SrYAl3O7 [Cmm2] / hybrid DFT (HSE06) / magnetization M 0.00 μ_B/atom
MgZn3TeS3 [Cm, monoclinic] / r²SCAN+rVV10 / magnetization M 0.00 μ_B/atom
Ga4AsP3 [P-43m, cubic] / r²SCAN+rVV10 / magnetization M 0.00 μ_B/atom
lithium molybdenum fluoride Li2Mo3F20 [P-3, trigonal] / r²SCAN+U+rVV10 / magnetization M 0.00 μ_B/atom
magnesium titanium oxide Mg6TiO8 [Fm-3m, cubic] / hybrid DFT (HSE06) / magnetization M 0.00 μ_B/atom
indium hafnium zirconium sulfide InHf2ZrS6 [P-31m, trigonal] / r²SCAN+rVV10 / magnetization M 0.00 μ_B/atom
magnesium cadmium beryllium sulfide MgCd2BeS4 [Pmn2_1, orthorhombic] / hybrid DFT (HSE06) / magnetization M 0.00 μ_B/atom
Ag3SF [P-1, triclinic] / r²SCAN+rVV10 / magnetization M 0.00 μ_B/atom
GaTaW8Se3S15 [P3m1, trigonal] / r²SCAN+rVV10 / magnetization M 0.00 μ_B/atom
potassium tin sulfide K4SnS4 [P-42_1c, tetragonal] / r²SCAN+rVV10 / magnetization M 0.00 μ_B/atom
strontium lead selenide Sr3PbSe4 [Pm-3m, cubic] / r²SCAN+rVV10 / magnetization M 0.00 μ_B/atom
In2Si2O7 [C2/m, monoclinic] / r²SCAN+rVV10 / magnetization M 0.00 μ_B/atom